Calculated properties

crystal	system	theory	remark	infrared intensity per cell, sum of the two in-plane polarizations [km/mol]
α-cristobalite SiO2(101) with a single-silanol density of 4.9 nm⁻²	band of the O-H stretch of weakly hydrogen-bonded OH bonded to Si (the lower in wavenumber of 2 such; one mode per cell) at the reacting site before the step Al-O-H* + HfCl4 → Al-O-HfCl3* + HCl (earlier: AlMe3 monomer binds at O-H and loses Me as CH4, then H2O replaces the grafted group's Me with OH, releasing CH4 (twice)), 1.6 nm² cell	DFT (PBEsol)	not checked against measurements; rough, from few k-points	530